a single Pt adatom on bare TiN(111), ending in Ti, unreacted with the surface by RPBE (remark: the same calculation in r2SCAN+rVV10 missed its lab check; the slab's magnetism may be an artefact) → single-atom adsorption strength relative to the gas-phase atom (higher = more strongly bound) 6.17 eV
low-density amorphous InGaZnO4 (4.75 g/cm³), O atom (bonded to 1 In and 2 Ga; 2.53 Å from the defect) at an O vacancy (charge +2; the missing O was bonded to 2 Ga and 1 Zn; nearest metals Ga at 2.5 Å, Ga at 2.9 Å, Zn at 3.0 Å, Ga at 3.6 Å and In at 3.8 Å) by DFT (r2SCAN) (remark: not checked against measurements; a learned potential made the glass; without the cell's charged background, about 0.2 eV higher per unit of positive charge; with the core hole its sign may differ) → initial-state contribution to the O 1s binding energy shift from the average over O atoms in the defect-free film 0.35 eV, initial-state O 1s core-level binding energy shift relative to the same atom in the defect-free structure 0.60 eV